DFT results

NiCuSn2 (P-3m1); PBEsol; density of states within about 0.2 eV of the Fermi energy: 0.385 states/eV per atom; mean Fermi velocity ⟨v_F⟩: 8.651 10⁵ m/s; ħω_p (directional average): 7.050 eV; basal-plane Drude plasma energy ħω_p: 7.576 eV; unscreened plasma frequency along c: 5.857 eV; direction-averaged resistivity scaling figure of merit (ρ_0λ): 9.404 10⁻¹⁶ Ω m²
HfZrTi₂N₄ (P4/mmm); PBEsol; density of states within about 0.2 eV of the Fermi energy: 0.396 states/eV per atom; VRH shear modulus G: 181.1 GPa; Young's modulus E in the Hill approximation: 447.1 GPa; elastic constant C11: 515.3 GPa; elastic constant C12: 211.3 GPa; elastic constant C13: 111.8 GPa